When GeSi₅N₈ (space group R3̄m) is calculated with MACE-MPA-0+D3(BJ) (machine-learned potential), the heat of formation is -1.0 eV per atom.
When Cd₈S₃Se₃Te₂ (space group P4mm) is calculated with rev-vdW-DF2, the heat of formation is -0.5 eV per atom.
When ScAg₂Cd intermetallic (space group Fm3̄m) is calculated with DFT-LDA (remark: doubtful: it includes the strain energy of another functional's geometry), the heat of formation is -0.3 eV per atom.
When the scandium tantalum nitride ScTaN₂ (space group P6₃/mmc) is calculated with GGA-PBE (remark: doubtful: it includes the strain energy of another functional's geometry), the heat of formation is -1.9 eV per atom.